DFT results

Crystal	Symmetry	System	Functional	Result
ScIn$_{2}$S$_{4}$	Imma	neutral Cu$_{i}$, 28-atom simulation cell	optB88-vdW	density of states within about 0.4 eV of the Fermi level 0.285 states/eV per atom
GaAl4N5	I4/m	(110) surface, 18.3 Å film	DFT-LDA	ionization energy 5.46 eV
SrIr$_{2}$Si$_{2}$	I4/mmm	-	r²SCAN+SOC	formation energy -0.94 eV/atom
In$_{3}$GaN$_{2}$As$_{2}$	Cm	(010)-oriented surface, 9.6 Å thick film	PET-OMAD-S+D3(BJ) (machine-learned potential)	surface energy 0.95 J/m2
TaNbFe$_{2}$B$_{2}$	Amm2	-	PBEsol+DMFT	largest lasting moment of a d shell in the paramagnet 1.792 μB; largest instantaneous moment of a d shell 2.327 μB
Pb4S3Se	Fmm2	-	HSE06 hybrid DFT	calculated widest gap near the Fermi level 0.781 eV; calculated gap between filled and empty levels 0.781 eV
BeSe$_{8}$	P1	intermediate pair configuration	HSE06+D3(BJ)	calculated widest gap near the Fermi level 0.931 eV; calculated gap between filled and empty levels 0.931 eV
SrCaAg	I4mm	-	SCAN	density of states within about 0.2 eV of the Fermi level 0.802 states/eV per atom; mean Fermi velocity 4.534 10⁵ m/s